DFT results

- dried amorphous SiO2, with strained, exposed Si and 1.4 free OH per nm², reaction O-H* + Ru(tmm)(CO)3 → O-Ru(CO)3(tmm·H)* (Ru(tmm)(CO)3 = tricarbonyl(trimethylenemethane)ruthenium) at a full inhibitor layer of aniline (bound by aniline → C6H6N* + H*; 1.4 per nm²), less one molecule per cell,, 1.45 nm² cell: r2SCAN+rVV10 (remark: one patch of a glass that a learned potential made; the slab has a lower form) reacting H-C distance at the transition state 1.90 Å, reacting Ru-O distance at the transition state 2.71 Å, reacting O-H distance at the transition state 0.99 Å, reacting Ru-C distance at the transition state 3.11 Å